We ran PBE+D3(BJ) on Au1 P2 Sb1 Se6 in No. 5 (in the AgP<sub>2</sub>SbSe<sub>6</sub> lattice) and found that its hole mass (harmonic mean over directions) is 0.521 m_e. When Ga3 In1 O6 in No. 146 (uniaxial strain ∥ [0001]: -0.75%) is calculated with DFT-PBEsol, the volume is 10 Å³ per atom.